Ta2WMoN4 (No. 10), Vac_Mo× defect, 32 atoms per supercell, pure elements as reference / DFT (r2SCAN) / formation energy: 0.35 eV
ordered Sc0.75In0.25N (No. 65), Vac_N× defect (site 1 of 4), 32 atoms per supercell, pure elements as reference / r²SCAN+D3(BJ) (remark: doubtful: it includes the strain energy of another functional's geometry) / formation energy: 3.06 eV
Ba2IrAgN (No. 123), Vac_Ba× defect, 30 atoms per supercell, pure elements as reference / DFT (PBEsol) / formation energy: 2.66 eV
TiGe3O8 (No. 10), O_i× defect, 48 atoms per supercell, pure elements as reference / DFT-LDA (remark: doubtful: it includes the strain energy of another functional's geometry) / formation energy: 1.93 eV
Ca2MgPt4Al3 (No. 115), Vac_Pt× defect (site 3 of 3), 40 atoms per supercell, pure elements as reference / rev-vdW-DF2 (remark: doubtful: it includes the strain energy of another functional's geometry) / formation energy: 2.62 eV
TiMo3S6Se2 (No. 25), Vac_S× defect (next to 2 Mo and 1 Ti), 24 atoms per supercell, pure elements as reference / DFT-LDA (remark: doubtful: it includes the strain energy of another functional's geometry) / formation energy: 2.68 eV
URuGa (No. 157), Vac_Ru× defect (next to 3 Ga and 6 U), 27 atoms per supercell, pure elements as reference / DFT (PBEsol) / formation energy: 0.92 eV
RuNiGe4 (No. 69), Vac_Ru× defect, 24 atoms per supercell, pure elements as reference / DFT (PBEsol) / formation energy: 1.55 eV